Simulation summary

Crystal; Space group; Method; Result
Ti6Sn2Si; P-62m; r2SCAN; "free-carrier plasma energy without interband screening 2.35 eV; minimum Drude plasma frequency over polarization directions 1.41 eV; lowest bulk plasmon energy 16.96 eV; Q_LSP (−ε′/ε″) at 633 nm 0.03; percentage of solar radiation absorbed by an opaque slab 45 %; visible light transmission (VLT) through a 10 nm film 30 %"
LaMgGe2; Pnma; r2SCAN; calculated E_g 0.00 eV